Computed values

Within r2SCAN on r2SCAN+rVV10 geometries, a free-standing HfO₂ slab (parent phase: monoclinic P21/c, orientation: (110), cation layers: 8) (clean film held at +3% biaxial lattice strain) (remark: not checked against measurements) is found to have a surface energy σ (mean of both faces, relative to the equally strained crystal) of 1.56 J m⁻², an energy relative to the unstrained bulk monoclinic (P21/c) phase of 544.9 meV per cation, a bulk energy change from the unstrained monoclinic (P21/c) phase to the parent crystal at the slab's strain of 54.2 meV per cation and a magnitude of the vacuum potential step across the slab of 0.00 eV.

a free-standing (001) film of 6 cation layers cut from antipolar orthorhombic (Pbca) Hf0.5Zr0.5O2 (indexed on a 10.0 × 5.2 × 5.1 Å cell, Hf and Zr in alternate planes, with 2 H2O taken up on each face per 53 Å² cell) was studied in PBEsol on r2SCAN+rVV10 geometries (remark: the same calculation in r2SCAN+rVV10 missed its lab check), where its surface energy σ (mean of both faces, relative to the crystal and free H2O at 0 K) equals 0.45 J m⁻² and its adsorption energy per H₂O relative to the bare film (negative if favorable) equals -2.162 eV.

Within HSE06 on r2SCAN+rVV10 geometries, a vacuum-separated ZrO₂ (100) slab containing 6 cation planes and constructed from the non-centrosymmetric orthorhombic structure (space group Pca2_1) (polar c axis, coverage of 1 HF per 26 Å² on each face) (remark: not checked against measurements) is found to have a surface energy σ (mean of both faces, relative to the crystal and free HF at 0 K) of 0.05 J m⁻², an excess energy over the bulk monoclinic (P21/c) polymorph and free HF molecules at 0 K of 77.0 meV per cation, an E(parent bulk) − E(monoclinic P21/c bulk) of 62.7 meV per cation and an adsorption energy per HF relative to the bare film (negative if favorable) of -2.120 eV.

a free-standing (110) film of 12 cation layers cut from rock salt (Fm-3m) MgO (bare) was studied in one-shot HSE06 on r2SCAN+rVV10 orbitals and geometries (remark: not checked against measurements), where its surface energy σ (mean of both faces) equals 2.41 J m⁻² and its energy relative to the bulk rock salt (Fm-3m) phase equals 310.8 meV per cation.